First-principles data

Q: What does optB88-vdW//rev-vdW-DF2 give for CH2 adsorbed on Ru(0001) precovered with 1.3 dmpd per nm² (1.59 nm² cell, dmpd: 2,4-dimethylpentadienyl) (remark: the same calculation in rev-vdW-DF2 missed its lab check on clean surfaces; the clean surface's cell may differ in width)?
A: The E_ads − E_ads(clean surface), positive if weaker is 0.00 eV.

Task: estimate the r²SCAN+rVV10//rev-vdW-DF2 result for MoO2Br2 adsorbed on Mo(321) precovered with 5.4 Si per nm² (1.11 nm² cell) (remark: the same calculation in rev-vdW-DF2 missed its lab check on clean surfaces; it may split as it lands; an adsorbed state may be short-lived).
Answer: E_ads − E_ads(clean surface), positive if weaker 2.62 eV